Within r2SCAN, the Al5NiPt2Ru2 (110) surface (P4/mmm, #123) (d_slab = 4.3 Å) is found to have an average nearest-neighbor distance ⟨d_NN⟩ of 2.507 angstrom, a film thickness measured between the outermost atomic centers of 2.216 angstrom and a minimum distance between any two atoms of 2.459 angstrom.
Within r2SCAN, the Ir3Ge (101) surface (I4/mcm, #140) (d_slab = 8.8 Å) is found to have an average nearest-neighbor distance ⟨d_NN⟩ of 2.496 angstrom, a film thickness measured between the outermost atomic centers of 7.114 angstrom and a minimum distance between any two atoms of 2.473 angstrom.
Within HSE06, the TaFr2OCl5 (100) surface (I4mm, #107) (d_slab = 10.6 Å) is found to have an average nearest-neighbor distance ⟨d_NN⟩ of 2.542 angstrom, a film thickness measured between the outermost atomic centers of 10.51 angstrom and a minimum distance between any two atoms of 1.730 angstrom.
the HgMnSe2 (11-20) surface (R-3m, #166) (d_slab = 5.0 Å) was studied in r2SCAN, where its average nearest-neighbor distance ⟨d_NN⟩ equals 2.640 angstrom, its film thickness measured between the outermost atomic centers equals 3.852 angstrom and its minimum distance between any two atoms equals 2.368 angstrom.